compound  theory  remark  thermochemical threshold energy at 0 K [eV]
the gas-phase ion-pair formation e⁻ + AlEt2 → AlEt⁺ + C2H5⁻ + e⁻  PBE0-D3(BJ)//ωB97X-D3(BJ)  not checked against measurements  9.46